With HSE06, we obtain for substitutional F on the O site in 2H-copper scandium oxide a (-/+) thermodynamic transition level above the valence band edge of 2.73 eV and a (-/+) thermodynamic transition level below the conduction band edge of 0.94 eV.